First-principles data

According to r2SCAN meta-GGA, interstitial O in non-crystalline In-Ga oxide of metal ratio In:Ga = 2:1 (charge 0, as a peroxide ion, with O bonded to In at 2.14 Å, In at 2.15 Å, and O bonded to In at 2.27 Å, In at 2.28 Å, In at 2.63 Å) (remark: a learned potential made the glass) has an O–O bond distance of 1.470 angstrom, a highest harmonic vibrational frequency of the defect atoms (host fixed) of 887 1/cm and an average net Bader charge on that O of -0.72 e. According to PBEsol ΔSCF on r2SCAN+rVV10 geometries, a C atom (in CH3; bonded to 3 H, and to 2 Ru of the surface) of the adsorbed product of the step AlMe3 → AlMe2* + Me* on uncovered (0001) face of ruthenium (coverage 0.99 per nm²) (remark: not checked against measurements; the product may have lower forms) has a C 1s XPS chemical shift vs. gas-phase Al(CH3)3 (its C bonded to 3 H and Al), corrected by adding the work function of the surface without the adsorbate of -0.36 eV.